r²SCAN+rVV10 gives a free-standing (001) film of 6 cation layers cut from monoclinic (P21/c) ZrO2 (2×1 cell, bare, doped with 2 Sc for Zr and 1 O vacancy per 54 Å² cell, dopants in the outermost cation layer) (remark: not checked against measurements) an E_sol, Sc from bixbyite Sc₂O₃, monoclinic ZrO₂ given off of -0.039 eV per Sc and a Δ(E_vac,near − E_vac,far) on doping (faces near to and far from the dopants) of -0.73 eV.